First-principles data

MgHfPt4Zn2 (P4/mmm, #123) | r2SCAN | nearest neighbours (Mg–Pt) 2.72 Å | nearest neighbours (Pt–Zn) 2.72 Å | nearest neighbours (Hf–Pt) 2.75 Å
Mg6IrPt5 (Cmmm, #65) | r2SCAN | nearest neighbours (Mg–Ir) 2.70 Å | nearest neighbours (Mg–Pt) 2.71 Å